Computed values

| crystal | functional | remark | barrier height ΦBp [eV] |
|---|---|---|---|
| AuCa/a-HfSiO₄ stack | r2SCAN with HSE06 band edges | a learned potential made the glass; doubtful | 4.95 |